We ran r2SCAN with semicore states on an O atom (bonded to 3 In at 2.02 to 2.15 Å) in amorphous In-Ga-Zn oxide (In:Ga:Zn = 5:1:3) (defect-free, quenched sample 3) (remark: such values missed their lab check; a learned potential made the glass) and found that its quadrupole coupling C_Q of ¹⁷O is 4.76 MHz.
When an O atom (bonded to 2 Ga and 1 Zn; 3.12 Å from the defect) at an O vacancy (charge +2; the missing O was bonded to 2 In, 1 Ga and 1 Zn; nearest metals Zn at 1.9 Å, In at 2.3 Å, In at 2.5 Å, Ga at 2.5 Å and Ga at 3.6 Å) in amorphous multicomponent oxide with In, Ga and Zn cations in a mole ratio of 10:1:1 is calculated with r²SCAN (remark: such values missed their lab check; a learned potential made the glass), the quadrupole coupling C_Q of ¹⁷O is 4.53 MHz and the field-gradient asymmetry η is 0.15.
We ran HSE06 on r2SCAN geometries on an O atom (bonded to 1 In and 3 Zn; 3.58 Å from the defect) at an O vacancy (charge +2; the missing O was bonded to 1 In and 3 Zn; nearest metals In at 1.6 Å, Zn at 2.5 Å, Zn at 2.5 Å, Zn at 2.7 Å and Ga at 3.0 Å) in amorphous multicomponent oxide with In, Ga and Zn cations in a mole ratio of 1:1:4 (remark: such values missed their lab check; a learned potential made the glass) and found that its quadrupole coupling C_Q of ¹⁷O is -3.09 MHz.
We ran r2SCAN with semicore states on an O atom (bonded to 1 In and 2 Zn at 1.91 to 2.09 Å) in amorphous In-Zn oxide (In:Zn = 1:1) (defect-free, quenched sample 2) (remark: such values missed their lab check; a learned potential made the glass) and found that its quadrupole coupling C_Q of ¹⁷O is 3.06 MHz.
When an O atom (bonded to 2 In and 1 Ga; 2.56 Å from the defect) at interstitial H (charge -1; as H on metal; nearest metals In at 1.8 Å, Ga at 1.9 Å, Zn at 3.3 Å, In at 3.4 Å and In at 3.4 Å) in amorphous multicomponent oxide with In, Ga and Zn cations in a mole ratio of 2:2:1 is calculated with r²SCAN (remark: such values missed their lab check; a learned potential made the glass; usually not the lowest form at this charge; includes a lasting rearrangement of the glass), the quadrupole coupling C_Q of ¹⁷O is 5.36 MHz and the field-gradient asymmetry η is 0.16.
We ran LAK on r2SCAN geometries on an O atom (bonded to 4 In; 2.40 Å from the defect) at interstitial H (charge +1; as a hydroxyl; nearest metals In at 2.5 Å, In at 2.6 Å, Ga at 2.6 Å, In at 2.6 Å and In at 2.7 Å) in indium gallium oxide (amorphous, 2 In per 1 Ga) (remark: such values missed their lab check; a learned potential made the glass) and found that its quadrupole coupling C_Q of ¹⁷O is 2.49 MHz.
When an O atom (bonded to 2 In and 1 Ga; 2.77 Å from the defect) at interstitial H (charge +1; as a hydroxyl; nearest metals Zn at 2.3 Å, Ga at 2.4 Å, Zn at 2.4 Å, In at 2.6 Å and Zn at 2.7 Å) in amorphous InGaZnO4 (cooled at 3 K/ps) is calculated with r²SCAN (remark: such values missed their lab check; a learned potential made the glass), the quadrupole coupling C_Q of ¹⁷O is 4.21 MHz and the field-gradient asymmetry η is 0.34.
We ran r2SCAN with semicore states on an O atom (bonded to 2 Ga and 2 Zn at 1.87 to 2.38 Å) in amorphous Ga-Zn oxide (Ga:Zn = 1:2) (defect-free, quenched sample 2) (remark: such values missed their lab check; a learned potential made the glass) and found that its quadrupole coupling C_Q of ¹⁷O is 3.75 MHz.